Calculated properties

DFT-r2SCAN run on Zn2TeS in Cm (remark: signs depend on the cell's orientation) finished: 11 component of the linear electro-optic tensor r = -2.76 pm/V, 23 component of the linear electro-optic tensor r = 2.25 pm/V, 42 component of the linear electro-optic tensor r = 2.20 pm/V, 53 component of the linear electro-optic tensor r = 1.54 pm/V, 31 component of the linear electro-optic tensor r = 1.49 pm/V, 51 component of the linear electro-optic tensor r = -1.18 pm/V
DFT-r2SCAN run on Sr2MgSnO5 in No. 36 (remark: signs depend on the cell's orientation) finished: 33 component of the linear electro-optic tensor r = 2.41 pm/V, 13 component of the linear electro-optic tensor r = 1.30 pm/V, 42 component of the linear electro-optic tensor r = -0.86 pm/V, 51 component of the linear electro-optic tensor r = 0.30 pm/V, 23 component of the linear electro-optic tensor r = 0.08 pm/V
DFT-r2SCAN run on Lu3Y13O24 in No. 1 (remark: signs depend on the cell's orientation) finished: 51 component of the linear electro-optic tensor r = 0.02 pm/V, 53 component of the linear electro-optic tensor r = -0.02 pm/V, 12 component of the linear electro-optic tensor r = -0.02 pm/V, 13 component of the linear electro-optic tensor r = 0.01 pm/V, 41 component of the linear electro-optic tensor r = 0.01 pm/V, 22 component of the linear electro-optic tensor r = 0.01 pm/V
r2SCAN and r2SCAN+rVV10 run on BaCaZnAs2 in No. 36 (remark: signs depend on the cell's orientation) finished: 33 component of the linear electro-optic tensor r = 2.76 pm/V, 13 component of the linear electro-optic tensor r = -0.58 pm/V, 51 component of the linear electro-optic tensor r = -0.44 pm/V, 23 component of the linear electro-optic tensor r = 0.12 pm/V, 42 component of the linear electro-optic tensor r = -0.05 pm/V
r2SCAN and r2SCAN+rVV10 run on ZnIn2Se4 in No. 111 (remark: signs depend on the cell's orientation) finished: 41 component of the linear electro-optic tensor r = -4.47 pm/V, 63 component of the linear electro-optic tensor r = -3.19 pm/V
DFT-r2SCAN run on NaB(OH)4 in No. 19 (remark: signs depend on the cell's orientation) finished: 52 component of the linear electro-optic tensor r = 0.67 pm/V, 41 component of the linear electro-optic tensor r = 0.46 pm/V, 63 component of the linear electro-optic tensor r = 0.38 pm/V
r2SCAN and r2SCAN+rVV10 run on Au3NbTe4 in P-43m (remark: signs depend on the cell's orientation) finished: 41 component of the linear electro-optic tensor r = -1.26 pm/V
r2SCAN and r2SCAN+rVV10 run on BaSrTeSe in No. 160 (remark: signs depend on the cell's orientation) finished: 51 component of the linear electro-optic tensor r = 0.29 pm/V, 13 component of the linear electro-optic tensor r = 0.27 pm/V, 22 component of the linear electro-optic tensor r = -0.17 pm/V, 33 component of the linear electro-optic tensor r = 0.12 pm/V
DFT-r2SCAN run on LaAlWO6 in No. 149 (remark: signs depend on the cell's orientation) finished: 22 component of the linear electro-optic tensor r = 6.08 pm/V, 41 component of the linear electro-optic tensor r = -0.22 pm/V
DFT-r2SCAN run on AlTa(PO4)2(SO4) in No. 9 (remark: signs depend on the cell's orientation) finished: 62 component of the linear electro-optic tensor r = 0.75 pm/V, 51 component of the linear electro-optic tensor r = -0.33 pm/V, 53 component of the linear electro-optic tensor r = -0.19 pm/V, 31 component of the linear electro-optic tensor r = -0.04 pm/V
DFT-r2SCAN run on ScSnTaO6 in P42nm (remark: signs depend on the cell's orientation) finished: 33 component of the linear electro-optic tensor r = 3.05 pm/V, 13 component of the linear electro-optic tensor r = 0.43 pm/V, 51 component of the linear electro-optic tensor r = 0.16 pm/V
DFT-r2SCAN run on AgAlSiS4 in No. 82 (remark: signs depend on the cell's orientation) finished: 41 component of the linear electro-optic tensor r = 2.61 pm/V, 63 component of the linear electro-optic tensor r = 1.99 pm/V, 13 component of the linear electro-optic tensor r = -0.37 pm/V, 51 component of the linear electro-optic tensor r = -0.12 pm/V
DFT-r2SCAN run on Zn2GaO2N in Cmc21 (remark: signs depend on the cell's orientation) finished: 13 component of the linear electro-optic tensor r = 1.18 pm/V, 33 component of the linear electro-optic tensor r = -1.16 pm/V, 23 component of the linear electro-optic tensor r = 1.08 pm/V, 51 component of the linear electro-optic tensor r = 0.78 pm/V, 42 component of the linear electro-optic tensor r = 0.76 pm/V
DFT-r2SCAN run on CdZn7Se8 in F-43m (remark: signs depend on the cell's orientation) finished: 41 component of the linear electro-optic tensor r = 2.66 pm/V
DFT-r2SCAN run on chalcopyrite BeSiP2 (remark: signs depend on the cell's orientation) finished: 63 component of the linear electro-optic tensor r = -0.84 pm/V, 41 component of the linear electro-optic tensor r = -0.79 pm/V
r2SCAN and r2SCAN+rVV10 run on ZnIn2Te3Se in No. 1 (remark: signs depend on the cell's orientation) finished: 63 component of the linear electro-optic tensor r = 5.53 pm/V, 52 component of the linear electro-optic tensor r = 5.03 pm/V, 41 component of the linear electro-optic tensor r = 4.89 pm/V, 13 component of the linear electro-optic tensor r = -1.05 pm/V, 53 component of the linear electro-optic tensor r = -0.86 pm/V, 51 component of the linear electro-optic tensor r = -0.67 pm/V